Simulation summary

## monoclinic zirconium oxide, Ti–O complex (Ti_Zr–O_i), charge +1, spin 1/2, about C1 symmetry, nucleus: Zr with 8 O at 2.05 to 2.78 Å, 2.78 Å from the atom with the most spin
PBEsol on HSE06 geometries results
remark: the isotropic part lacks core polarization
b(⁹¹Zr) (axial hf coupling, A∥ = a + 2b): -2.33 MHz

## ordered Hf0.5Zr0.5O2 (Pc), La–Sc complex (La_Hf–Sc_Hf), polar orthorhombic phase, Hf and Zr in alternate (001) planes, charge -1, spin 1/2, about C1 symmetry, nucleus: Zr with 7 O at 2.02 to 2.29 Å, 2.09 Å from the atom with the most spin
HSE06 results
remark: this charge is never the stable one; the isotropic part lacks core polarization
b(⁹¹Zr) (axial hf coupling, A∥ = a + 2b): 0.71 MHz

## zirconium(IV) silicate (I4_1/amd), substitutional F on the O site, charge 0, spin 1/2, about Cs symmetry, nucleus: Zr with 7 O at 2.12 to 2.34 Å, with the most spin
r2SCAN on HSE06 geometries results
remark: hardly checked against measurements for such a metal; this charge is never the stable one; the orbital term is left out, and may be large; the isotropic part lacks core polarization; in a test radical the isotropic part was over 25% off the all-electron value
b(⁹¹Zr) (axial hf coupling, A∥ = a + 2b): 19.0 MHz